First-principles data

LAK run on O in place of N in the a-ZrO₂ stack between TiN(001) electrodes, interface 1, first electrode layer from the oxide, 5 titanium neighbours, N = 8.6×10¹³ cm⁻² (remark: one site in one model; not checked against measurements) finished: formation energy at the electrode's Fermi level (against O2 molecules and N2 molecules) = -2.25 eV
DFT-PBEsol run on C on O's site in a stack of monoclinic HfO2(010) between TiN(001) electrodes, 2.2 Å from the electrode's outer plane at interface 1, at a site bonded to 3 Hf + 1 Ti, 9.4×10¹³ per cm² (remark: one site in one model; includes another atom's leaving its site; includes a wider rearrangement of the stack; not checked against measurements) finished: formation energy at the electrode's Fermi level (against graphite and O2 molecules) = 4.85 eV
LAK run on an O vacancy in a stack of amorphous HfO2 between W(110) electrodes with 6.2 more O per nm², 1.5 Å from the electrode's outer plane at interface 1, at a site bonded to 1 Hf + 2 W, 8.8×10¹³ per cm² (remark: one site in one model; not checked against measurements) finished: formation energy at the electrode's Fermi level (against O2 molecules) = 4.12 eV, scavenging energy to move this site's O into the electrode (negative if favourable) (between the electrode's inner atoms) = 4.60 eV, energy to move this site's O to the nearer interface (negative if favourable) = 0.24 eV